Computed values

hydroxylated monoclinic ZrO2(-111) surface (4.5 bridging OH/nm²), surface Zr atom (bonded to 6 O, and to Cl of the adsorbate; 1.5 Å below the adsorbate-free surface's top heavy atom) beside intact adsorbed MoO2Cl2, coverage 0.75 per nm²; PBEsol ΔSCF on r2SCAN+rVV10 geometries (remark: its lab check passed, but had no case like this; a bond of the surface opens; less sure for a transition metal in a compound); core-level Zr 3d5/2 binding-energy shift (relative to the substrate's own line): 0.11 eV